Calculated properties

1. non-crystalline SiO₂ with 4.1 surface OH groups per square nanometer, reaction OH* + EtOH → OEt* + H2O (EtOH = ethanol), 1.45 nm² slab cell, gas phase at 10 Pa: transition-state theory on optB88-vdW//r²SCAN+rVV10 (remark: r2SCAN+rVV10 missed its lab check on sticking probabilities; a higher saddle may lie on the way; one patch of a glass that a learned potential made; the saddle covers only part of the step; the slab has a lower form) Arrhenius activation energy of the reaction from the adsorbed state (250 °C) 1.27 eV, log10 of the rate constant of the reaction from the adsorbed state in s⁻¹ (250 °C) -0.8, log10 of the reverse rate constant in s⁻¹ (250 °C) 5.4, log10 of the reaction probability per collision (250 °C) -8.1
2. amorphous Al2O3 with 7.2 OH per nm², reaction O-H* + hexyne → O-(hexyne·H)* (hexyne = 3-hexyne), 1.11 nm² cell, gas at 10 Pa: transition-state theory on HSE06-D3(BJ)//r²SCAN+rVV10 (remark: r2SCAN+rVV10 missed its lab check on sticking probabilities; a lower path may exist; includes a surface proton's move; one patch of a glass that a learned potential made; the slab has a lower form) Arrhenius activation energy of the reaction from the adsorbed state (250 °C) 1.79 eV, log10 of the rate constant of the reaction from the adsorbed state in s⁻¹ (250 °C) -6.1, log10 of the reverse rate constant in s⁻¹ (250 °C) -2.3, log10 of the forward rate per site in s⁻¹, ignoring the reverse reaction (250 °C) -11.3
3. clean TiN(100) surface, reaction Mo(cht)(CO)3 → Mo(cht)(CO)2* + CO* (Mo(cht)(CO)3 = tricarbonyl(cycloheptatriene)molybdenum) at a full inhibitor layer of butylphosphonic acid (bound by BuPO3H2 → PC4H10O3* + ½ H2; 5.6 per nm²), 1.78 nm² slab cell, gas phase at 10 Pa: transition-state theory on r²SCAN+rVV10 (remark: not checked against measurements; a surface atom is drawn up, over an unknown barrier; from a constrained structure, not a true saddle; its electronic state is in doubt; with estimated vibrations) Arrhenius activation energy of the reaction from the adsorbed state (250 °C) 8.78 eV, log10 of the prefactor of the reaction from the adsorbed state in s⁻¹ (250 °C) 10.8, log10 of the rate constant of the reaction from the adsorbed state in s⁻¹ (250 °C) -73.8, log10 of the reaction probability per collision (250 °C) -88.7
4. bare tungsten(110), reaction HfCp(NMe2)3 → C11H22HfN3* + H* (by C-H scission; HfCp(NMe2)3 = (cyclopentadienyl)tris(dimethylamido)hafnium) at a full inhibitor layer of pyridine (bound by pyridine → C5H4N* + ½ H2; 4.7 per nm²), 1.48 nm² slab cell, gas phase at 10 Pa: transition-state theory on rev-vdW-DF2//r²SCAN+rVV10 (remark: not checked against measurements; with estimated vibrations) Arrhenius activation energy of the reaction from the adsorbed state (250 °C) 2.85 eV, log10 of the rate constant of the reaction from the adsorbed state in s⁻¹ (250 °C) -19.3, log10 of the reaction probability per collision (250 °C) -33.7
5. β-Si3N4(0001) with 6.0 OH and 6.0 NH per nm², reaction [C4H12NSi]* + Ru(tmm)(CO)3 → [C4H12NSi]Ru(tmm)(CO)2* + CO (Ru(tmm)(CO)3 = tricarbonyl(trimethylenemethane)ruthenium) at a full inhibitor layer of bis(dimethylamino)dimethylsilane (bound by SiMe2(NMe2)2 + H* → SiC4H12N* + C2H7N; 2.0 per nm²), 1.50 nm² cell, gas at 10 Pa: transition-state theory on rev-vdW-DF2//r²SCAN+rVV10 (remark: not checked against measurements; an unconfirmed saddle; the slab has a lower form; with estimated vibrations) Arrhenius activation energy of the reaction from the adsorbed state (250 °C) 1.81 eV, log10 of the rate constant of the reaction from the adsorbed state in s⁻¹ (250 °C) -4.6, log10 of the reverse rate constant in s⁻¹ (250 °C) 6.2, log10 of the reaction probability per collision (250 °C) -19.8
6. bare copper(111), reaction [C4H9S]* + AlCl3 → Cl* + [C4H9S]AlCl2* at a full inhibitor layer of butanethiol (bound by BuSH → C4H9S* + ½ H2; 6.1 per nm²), less one molecule per cell,, 1.48 nm² slab cell, gas phase at 10 Pa: transition-state theory on rev-vdW-DF2//r²SCAN+rVV10 (remark: not checked against measurements; from a constrained structure, not a true saddle; the top may be a constrained point on the way into the layer; with estimated vibrations) Arrhenius activation energy of the reaction from the adsorbed state (250 °C) 0.38 eV, log10 of the rate constant of the reaction from the adsorbed state in s⁻¹ (250 °C) 8.4, log10 of the reverse rate constant in s⁻¹ (250 °C) 5.1, log10 of the forward rate per site in s⁻¹, ignoring the reverse reaction (250 °C) 0.1
7. bare Ru(0001), reaction Ru(dmbd)(CO)3 → C9H9O3Ru* + H* (by C-H scission; Ru(dmbd)(CO)3 = tricarbonyl(2,3-dimethylbutadiene)ruthenium) at a full inhibitor layer of bis(dimethylamino)dimethylsilane (bound by SiMe2(NMe2)2 → SiC6H17N2* + ½ H2; 1.9 per nm²), 1.57 nm² cell, gas at 10 Pa: transition-state theory on rev-vdW-DF2//r²SCAN+rVV10 (remark: not checked against measurements; an unconfirmed saddle; the inhibitors move aside, over an unknown barrier; with estimated vibrations) Arrhenius activation energy of the reaction from the adsorbed state (250 °C) 1.33 eV, log10 of the rate constant of the reaction from the adsorbed state in s⁻¹ (250 °C) -1.1, log10 of the reverse rate constant in s⁻¹ (250 °C) 5.3, log10 of the reaction probability per collision (250 °C) -16.3
8. amorphous HfO₂ with 6.7 × 10¹⁴ F atoms/cm², reaction MoF6 → MoF5* + F* (with one of the surface's O pulled off it and onto the Mo in the product's settled form), 1.19 nm² slab cell, gas phase at 10 Pa: transition-state theory on r²SCAN+rVV10 (remark: this method missed its lab check on sticking probabilities; includes a rearrangement of the surface; one patch of a glass that a learned potential made; the slab has a lower form) Arrhenius activation energy of the reaction from the adsorbed state (250 °C) 0.12 eV, log10 of the prefactor of the reaction from the adsorbed state in s⁻¹ (250 °C) 13.2, log10 of the rate constant of the reaction from the adsorbed state in s⁻¹ (250 °C) 12.0, log10 of the forward rate per site in s⁻¹, ignoring the reverse reaction (250 °C) 4.2